DFT results

HSE06-D3//r²SCAN+rVV10 run on SF4 adsorbed on the amorphous HfO2 surface carrying 6.7 OH per square nanometre, coverage 0.84 × 10¹⁴ cm⁻², molecular state (remark: not checked against measurements; one small patch, and a learned potential made the glass) finished: E_ads (negative for stable adsorption) = -0.79 eV
rev-vdW-DF2//r²SCAN+rVV10 run on TiCl4 adsorbed on fluorinated bixbyite Y2O3(111) with 3.1 bridging F per nm², coverage 0.52 × 10¹⁴ cm⁻², molecular state (remark: not checked against measurements; partly dissociated, with a bond stretched by over 18%; a bond of the surface opens) finished: E_ads (negative for stable adsorption) = -2.26 eV